Computed values

formula, system, theory, "d(H-Si) of the new bond, product [angstrom]"
Cl-passivated Si(001)-(2×1) with −3.0% biaxial in-plane strain, "reaction H2(g) + Cl* → H* + HCl(g) (exchange with a surface group; the two bonds swap partners) at a surface Si atom, 2.22 nm² surface cell", r2SCAN+rVV10, 1.49